Calculated properties

At the r2SCAN+rVV10 level, Te3Se (space group C2, #5) shows a density ρ of 5.96 g cm⁻³, an energy relative to competing phases of 1 meV/atom and a cohesive energy (E_coh) of 2.57 eV atom⁻¹.
At the r2SCAN meta-GGA level, Hf5MgN6 (space group C2/m, #12) shows a density ρ of 12.17 g cm⁻³, an energy relative to competing phases of 22 meV/atom, a cohesive energy (E_coh) of 7.02 eV atom⁻¹ and a N(E_F) of 0.23 per eV per atom.